When the band of the Si-O stretch of O bonded to Hf and Si (one mode per cell) at the reacting site after the step O-H* + Hf(OMe)4 → O-Hf(OMe)3* + MeOH on (101)-oriented alpha-cristobalite SiO2 with 4.9 Q3 Si-OH surface sites per nm² (A_cell = 1.6 nm²) is calculated with r2SCAN+rVV10 (remark: such values missed their lab check in r2SCAN+rVV10; the product may have lower forms), the ω_harm is 1044 cm-1 and the harmonic frequency ω of the deuterated analog (D for H) is 1033 cm-1.
When the band of the skeletal bend at Hf bonded to seven O (mixed with the skeletal bend at Mo bonded to Cl and four O; 3 modes per cell) at the reacting site after the step O-H* + MoO2Cl2 → O-MoO2Cl* + HCl on hydroxylated monoclinic HfO2(-111) with terminal and bridging OH densities of 2.3 and 2.3 nm⁻² respectively (A_cell = 1.3 nm²) is calculated with PBEsol (remark: such values missed their lab check in r2SCAN+rVV10; the product may have lower forms; less sure, as it couples to atoms that were held), the intensity-weighted band centre (harmonic) is 505 cm-1.
We ran r2SCAN on the V_Si-B_Si associate in diamond cubic Si in Fd-3m (charge 0, Cs symmetry, local vibrational mode: the highest of 2) and found that its harmonic vibrational wavenumber is 695 cm-1, its harmonic vibrational frequency (64-site supercell, single k-point) is 687 cm-1 and its harmonic vibrational frequency with the defect's ¹¹B replaced by ¹⁰B is 722 cm-1.
When the C_N-B_Si associate in beta-Si3N4 (charge +2, C1 symmetry, local vibrational mode: the 3rd highest of 3) is calculated with r2SCAN (remark: may lie within the host's longitudinal optical band), the harmonic vibrational wavenumber is 1139 cm-1 and the harmonic vibrational frequency with the defect's ¹¹B replaced by ¹⁰B is 1154 cm-1.
We ran rev-vdW-DF2 on the band of the antisymmetric stretch of H bonded to two Si (one mode per cell) at the reacting site after the step H* + H* → H2(g) (with both atoms from the first of two neighbouring top atoms that aren't dimerised (SiH-H and SiH-H); each site atom also has an outer H) on H-covered Ge(001)-2×1, with its top layer of Si (A_cell = 2.6 nm²) (remark: the product may have lower forms) and found that its ω_harm is 1554 cm-1.
When C on Al's site next to C on O's site in α-Al2O3 in R-3c (charge -1, C1 symmetry, local vibrational mode: the 2nd highest of 3) is calculated with RPBE at r2SCAN's lattice (remark: its lab check passed, but had no case like this), the harmonic vibrational wavenumber is 943 cm-1.
When the band of the bend of SiH bonded to two Ge and Si (2 modes per cell) at the reacting site after the step GeH4(g) → GeH3* + H* (at the two atoms of one dimer (bare Si and bare Si)) on clean Si0.5Ge0.5(001)-2×1 (2.5 nm² cell) is calculated with r2SCAN+rVV10 (remark: the product may have lower forms), the intensity-weighted band centre (harmonic) is 612 cm-1 and the harmonic frequency ω of the deuterated analog (D for H) is 459 cm-1.
When B on Si's site next to a vacancy of N in Si2N2O in Cmc21 (charge 0, C1 symmetry, local vibrational mode: the highest of 2, mainly a stretch of O-B) is calculated with RPBE at r2SCAN's lattice (remark: its lab check passed, but had no case like this; may lie within the host's longitudinal optical band), the harmonic vibrational wavenumber is 1218 cm-1.
When the H_i-C_O associate in bixbyite In2O3 (charge +1, C1 symmetry, local vibrational mode: the 6th highest of 6, in a phonon gap) is calculated with r2SCAN (remark: its lab check passed, but had no case like this; may lie within the host's longitudinal optical band), the harmonic vibrational wavenumber is 275 cm-1 and the harmonic frequency with ¹³C substituted for ¹²C at the defect C atom is 273 cm-1.
We ran ωB97X-D3(BJ) on gaseous WO3 (name: tungsten trioxide) and found that its harmonic wave number ν̃ of vibration 1 of 6 in order of increasing energy is 266 cm-1, its harmonic wave number ν̃ of vibration 2 of 6 in order of increasing energy is 345 cm-1, its harmonic wave number ν̃ of vibration 3 of 6 in order of increasing energy is 347 cm-1, its harmonic wave number ν̃ of vibration 4 of 6 in order of increasing energy is 985 cm-1, its harmonic wave number ν̃ of vibration 5 of 6 in order of increasing energy is 985 cm-1 and its harmonic wave number ν̃ of vibration 6 of 6 in order of increasing energy is 1070 cm-1.
We ran ωB97X-D3(BJ) on gaseous SF2Cl⁻ (singlet, anion of: chlorodifluorosulfur) and found that its harmonic wave number ν̃ of vibration 1 of 6 in order of increasing energy is 174 cm-1, its harmonic wave number ν̃ of vibration 2 of 6 in order of increasing energy is 226 cm-1, its harmonic wave number ν̃ of vibration 3 of 6 in order of increasing energy is 228 cm-1, its harmonic wave number ν̃ of vibration 4 of 6 in order of increasing energy is 371 cm-1, its harmonic wave number ν̃ of vibration 5 of 6 in order of increasing energy is 539 cm-1 and its harmonic wave number ν̃ of vibration 6 of 6 in order of increasing energy is 782 cm-1.
When the H_i-Si_C associate in 4H-SiC in P6_3mc (4H polytype, charge +1, Cs symmetry, local vibrational mode: the 3rd highest of 3, mostly of atoms other than the defect's H, in a phonon gap) is calculated with RPBE at r2SCAN's lattice (remark: its lab check passed, but had no case like this), the harmonic vibrational wavenumber is 672 cm-1.
When the band of the Ga-F stretch of F bonded to Ga (4 modes per cell) on fluorinated β-Ga2O3(010), with 2.9 terminal F and 8.7 bridging F per nm² (A_cell = 1.4 nm²) is calculated with rev-vdW-DF2 (remark: such values missed their lab check in r2SCAN+rVV10), the intensity-weighted band centre (harmonic) is 653 cm-1.
We ran r2SCAN+rVV10 on the band of the Al-N stretch of NH bonded to Al and N (mixed with the skeletal bend at NH2 bonded to Al and N; one mode per cell) at the reacting site after the step N2H4(g) → N2H3* + H* (at two bonded surface atoms (bare Al and bare N)) on clean AlN(10-10) (A_cell = 1.2 nm²) (remark: the product may have lower forms) and found that its ω_harm is 660 cm-1 and its harmonic frequency ω of the deuterated analog (D for H) is 617 cm-1.
When gaseous H2S2⁻ (doublet, anion of: disulfane) is calculated with ωB97X-D3(BJ), the harmonic wave number ν̃ of vibration 1 of 6 in order of increasing energy is 210 cm-1, the harmonic wave number ν̃ of vibration 2 of 6 in order of increasing energy is 228 cm-1, the harmonic wave number ν̃ of vibration 3 of 6 in order of increasing energy is 416 cm-1, the harmonic wave number ν̃ of vibration 4 of 6 in order of increasing energy is 437 cm-1, the harmonic wave number ν̃ of vibration 5 of 6 in order of increasing energy is 2757 cm-1 and the harmonic wave number ν̃ of vibration 6 of 6 in order of increasing energy is 2758 cm-1.
When the H_i-V_W associate in 2H-WSe2 (2H polytype, at the measured lattice, charge -1, C2v symmetry, local vibrational mode: the 2nd highest of 3) is calculated with r2SCAN (remark: the ground state's spin is unsure; may depend on the cell's size and k-points), the harmonic vibrational wavenumber is 1256 cm-1 and the harmonic frequency with the defect's H replaced by D is 891 cm-1.